Q: What does Boltzmann equation in r2SCAN+U give for Li4NiSi2O7 (space group Cc) (remark: without scattering by spins)?
A: The maximum-to-minimum directional phonon thermal conductivity ratio at 300 K from r²SCAN+U is 1.4, the smallest principal value of the r2SCAN+U lattice thermal conductivity tensor at 300 K is 3.34 W/mK and the r2SCAN+U BTE lattice thermal conductivity κ_lat at 300 K, averaged over x, y and z is 3.98 W/mK.

Task: estimate the Boltzmann equation in r2SCAN+U result for Mn(IO3)2 (space group P2_1) (remark: without scattering by spins).
Answer: maximum-to-minimum directional phonon thermal conductivity ratio at 300 K from r²SCAN+U 1.91, smallest principal value of the r2SCAN+U lattice thermal conductivity tensor at 300 K 1.18 W/mK and r2SCAN+U BTE lattice thermal conductivity κ_lat at 300 K, averaged over x, y and z 1.84 W/mK

Q: What does Boltzmann equation in r2SCAN+U give for AgNiF5 (space group C2/c) (remark: without scattering by spins)?
A: The maximum-to-minimum directional phonon thermal conductivity ratio at 300 K from r²SCAN+U is 1.95, the smallest principal value of the r2SCAN+U lattice thermal conductivity tensor at 300 K is 1.36 W/mK and the r2SCAN+U BTE lattice thermal conductivity κ_lat at 300 K, averaged over x, y and z is 2.21 W/mK.

Q: What does Boltzmann equation in r2SCAN+U give for CuNiV4O12 (space group C2) (remark: without scattering by spins)?
A: The maximum-to-minimum directional phonon thermal conductivity ratio at 300 K from r²SCAN+U is 1.64, the smallest principal value of the r2SCAN+U lattice thermal conductivity tensor at 300 K is 1.71 W/mK and the r2SCAN+U BTE lattice thermal conductivity κ_lat at 300 K, averaged over x, y and z is 2.20 W/mK.